Crystal	Space group	Case	Theory	Remark	Result
4H-SiC	P63mc	As on Si's site next to Cl on C's site, on the hexagonal site of C and the hexagonal site of Si, net spin 0 μB at charge 0 and 1 μB at charge -1	HSE06	depends on the cell's size; such energies were too low in their lab check	vertical defect-to-conduction-band transition energy, initial charge -1 0.66 eV; vertical transition energy for radiative hole capture, initial charge state -1 2.49 eV
gas-phase dissociative ionization e⁻ + PdCl2(cod) → PdCl2 + cod⁺ + 2 e⁻	-	cod: 1,5-cyclooctadiene	r2SCAN-D4//ωB97X-D3(BJ)	not checked against measurements	thermochemical threshold Eth(0 K) 11.16 eV
4H-SiC (P63mc) with Tl on 2.78% of the C sites (1.3×10²¹ cm⁻³)	-	periodic array of neutral dopants, site beside 4 Si (hexagonal), at the undoped r2SCAN lattice, site symmetry 3m, no spin-orbit coupling	TASK on r2SCAN geometries	not checked against measurements; another form is close in energy, and other methods may prefer it	computed mean energy of the lowest majority-spin impurity band in the gap above the valence band edge 1.28 eV; computed bottom of the lowest majority-spin impurity band in the gap, above the valence band edge 1.12 eV; computed upper band edge of the lowest majority-channel dopant band within the bandgap, referenced to the VBM 1.36 eV; electron occupancy of the lowest spin-up (majority) impurity band in the gap 100 %; Tl weight of the lowest majority-spin impurity band in the band gap 33 %; localisation on the atoms neighbouring Tl of the lowest majority-spin in-gap impurity band 26 %
HMe-amd adsorbed on Al-terminated Ni2Al3(10-11)	-	HMe-amd: N,N'-dimethylacetamidine	rev-vdW-DF2	this method missed its lab check on binding energies	adsorption free energy in the harmonic approximation at 200 °C and 10 Pa -1.02 eV; adsorption free energy in the harmonic approximation at 300 °C and 10 Pa -0.70 eV; adsorption free energy in the harmonic approximation at 400 °C and 10 Pa -0.37 eV